According to DFT (PBEsol), orthorhombic potassium iron selenide KFe₂Se₃ (space group Cmcm, No. 63) has a heat of formation of -0.52 eV per atom. According to DFT (r2SCAN), neutral Al_{Pd} (4-fold site) in tetragonal intermetallic La₂Pd₃CuAl₄ (space group P-4m2, No. 115) (calculated in a cell of 30 atoms) has a mean outward displacement of first-shell atoms from the defect site of 0.079 Å and a maximum displacement of a host atom from its unrelaxed position of 0.194 Å. According to TPSS, tetragonal YB₄ (yttrium tetraboride) (space group P4/mbm, No. 127) has an average DOS within approximately ±0.4 eV of the Fermi level of 0.112 states/eV per atom. At the r2SCAN+D3(BJ) level, rhombohedral francium ruthenium fluoride FrRuF₆(11-20) (space group R-3m, No. 166) (film thickness 4.1 Å) shows a net magnetic moment μ of 0.38 μ_B/atom. According to DFT (PBEsol), tetragonal intermetallic Ca₂LaAu₂ (space group P4/mbm, No. 127) has a lowest Γ-point phonon frequency excluding acoustic modes (imaginary reported as negative) of 47.63 cm⁻¹. At the HISS level, neutral Vac_{O} (site 1 of 2) in monoclinic lanthanum nickel gallium oxide La₂NiGaO₆ (space group C2/m, No. 12) (calculated in a cell of 40 atoms) (remark: doubtful) shows a net spin magnetisation per cell of 4 μB. At the DFT (r2SCAN) level, rhombohedral intermetallic Ca₄Ag₂ZnGa(11-20) (space group R-3m, No. 166) (film thickness 10.3 Å) shows a vacuum work function of 3.02 eV. According to DFT (PBEsol), Zr4Mo4Si3Ge (space group Pm) has a volume of 16.6 Å3/atom.